## hydroxylated monoclinic HfO2 (001) facet with 7.6 μ-OH groups per nm², F atom (bonded to Si; F-Si 1.59 Å; one of 2 alike) of intact adsorbed SiF4, 0.95 nm⁻² coverage
PBEsol ΔSCF on r2SCAN+rVV10 geometries results
remark: not checked against measurements
F 1s BE shift (reference: F attached to Si in SiF4 vapor): -3.32 eV